- W (space group Pm-3n), Au on W's site, the lowest of the inequivalent sites: PBEsol on r2SCAN geometries (remark: not checked against measurements) E_sol(Au) vs. bulk Au 1.04 eV
- hexagonal NbSi2 (space group #180), Ga_Si: optB86b-vdW on r2SCAN geometries (remark: not checked against measurements) solution energy of Ga relative to bulk Ga and bulk Si 0.40 eV
- hexagonal VN (space group #187), Pt_i: RPBE on r2SCAN geometries (remark: not checked against measurements; it pushes an atom of V off its site) E_sol(Pt) vs. bulk Pt 12.96 eV
- hexagonal TaN (space group #189), Si_N: optB86b-vdW on r2SCAN geometries (remark: not checked against measurements; may not be converged with the cell's size) Si impurity formation energy, referenced to bulk Si and N2 6.43 eV
- cubic NiSi2 (space group #225), Ti_Ni, Δμ_i ≤ 0 and vacancy E_f ≥ 0 as the only bounds on the rich limits, no limits from other compounds: r2SCAN meta-GGA (remark: not checked against measurements) solution energy of Ti under Ni-rich conditions, relative to bulk Ti 1.30 eV, solution energy of Ti under Si-rich conditions, relative to bulk Ti 0.97 eV
- orthorhombic TiSi2 (space group #63), Co_Ti, Δμ_i ≤ 0 and vacancy E_f ≥ 0 as the only bounds on the rich limits, no limits from other compounds: r2SCAN meta-GGA (remark: not checked against measurements) solution energy of Co under Ti-rich conditions, relative to bulk Co 2.47 eV, solution energy of Co under Si-rich conditions, relative to bulk Co 1.06 eV
- trigonal Ta2N (space group #162), B at a vacancy trap on the N sublattice, the lowest of the inequivalent N sites, B coordinated by 6 Ta, vacancy formation included, B supplied by B2H6 releasing H2, removed N to the pure element: RPBE on rescaled r2SCAN geometries (remark: not checked against measurements) solution energy E_sol excluding zero-point energy 0.84 eV, heat of solution with the ZPE correction calculated in r2SCAN 0.55 eV
- tetragonal AlTiN2 (space group #141), Rh_N, ordered phase of the alloy: optB86b-vdW on r2SCAN geometries (remark: not checked against measurements) Rh impurity formation energy, referenced to bulk Rh and N2 7.91 eV